r²SCAN+rVV10 with HSE06 band edges run on I4mm Pb2ZrTiO6(100) [perovskite (110)] on P21/c SrBiO3(010) finished: valence band offset (Pb₂ZrTiO₆ relative to SrBiO₃) = -0.774 eV
r²SCAN+rVV10 with HSE06 band edges run on monolayer PdS₂ on an Ag(110) electrode (remark: this method failed a lab check: a barrier's change between two contacts, against spectra) finished: n-type Schottky barrier = 0.458 eV, p-type Schottky barrier = 1.78 eV